tetragonal Co5Ga4Al in P4/mmm, No. 123 (+1.5% uniaxial strain along [110]) was studied in DFT-HSE06 (remark: doubtful: the average over energy may be far from the value at the Fermi level itself, and can even change the other way), where its DOS near EF (about ±0.2 eV) equals 0.274 states/eV per atom.
Within DFT-PBEsol, monoclinic ZrTi2Ta6 in C2/m, No. 12 is found to have a DOS near EF (about ±0.2 eV) of 1.658 states/eV per atom, a VRH shear modulus G of 44.83 GPa, an E_Hill of 123.4 GPa, a Poisson's ratio (Voigt–Reuss–Hill average) of 0.377, a speed of sound (longitudinal, polycrystalline) of 4.145 km s⁻¹ and a shear sound speed (polycrystalline) of 1.845 km s⁻¹.
α′-Ag3In in Pm-3m (+2.4% uniaxial strain along [110]) was studied in DFT-r2SCAN, where its DOS near EF (about ±0.2 eV) equals 0.281 states/eV per atom, its Fermi-surface average of vF equals 12.70 10⁵ m/s, its energy relative to the unstrained structure equals 1.616 meV per atom and its uniaxial stress (tension positive) equals 1.321 GPa.
tetragonal CoNiIn6 in P4/mmm, No. 123 was studied in DFT (LDA), where its DOS near EF (about ±0.2 eV) equals 0.584 states/eV per atom, its spin polarisation of the electronic states near the Fermi level equals -0.96 % and its maximum atom-resolved spin moment equals 0.442 Bohr magnetons.
Within rSCAN, orthorhombic GeSi6C in Amm2, No. 38 is found to have a DOS near EF (about ±0.2 eV) of 0.065 states/eV per atom.
Within AM05, B11 TiAu (+1.5% biaxial strain in the (110) plane) is found to have a DOS near EF (about ±0.2 eV) of 0.521 states/eV per atom, a Fermi-surface average of vF of 4.012 10⁵ m/s, an energy relative to the unstrained structure of 7.297 meV per atom and an avg. in-plane stress (+ = tension) of 4.549 GPa.
Within r²SCAN+rVV10, tetragonal Y2PdZn in P4/mmm, No. 123 is found to have a DOS near EF (about ±0.2 eV) of 0.577 states/eV per atom and a Fermi-surface average of vF of 4.953 10⁵ m/s.
Within DFT-r2SCAN, Mg2In3 in R-3m (-4.5% biaxial strain in the (11-20) plane) is found to have a DOS near EF (about ±0.2 eV) of 0.319 states/eV per atom, an energy relative to the unstrained structure of 20.59 meV per atom and an avg. in-plane stress (+ = tension) of -3.158 GPa.
monoclinic FeAu5 in C2/m, No. 12 was studied in r²SCAN-L, where its DOS near EF (about ±0.2 eV) equals 0.508 states/eV per atom, its spin polarisation of the electronic states near the Fermi level equals -45.46 % and its maximum atom-resolved spin moment equals 3.067 Bohr magnetons.
Within DFT-r2SCAN, monoclinic CoNi2 in C2/m, No. 12 is found to have a DOS near EF (about ±0.2 eV) of 0.859 states/eV per atom, a spin polarisation of the electronic states near the Fermi level of -68.65 % and a maximum atom-resolved spin moment of 1.907 Bohr magnetons.
CaCuO2 in Cmmm (at 4 GPa) was studied in vdW-DF2, where its DOS near EF (about ±0.2 eV) equals 0.273 states/eV per atom.
tetragonal Mn3Fe3PtCo in P4mm, No. 99 (+0.75% biaxial strain in the (001) plane) was studied in DFT-r2SCAN, where its DOS near EF (about ±0.2 eV) equals 0.921 states/eV per atom, its spin polarisation of the electronic states near the Fermi level equals 1.19 % and its maximum atom-resolved spin moment equals 3.077 Bohr magnetons.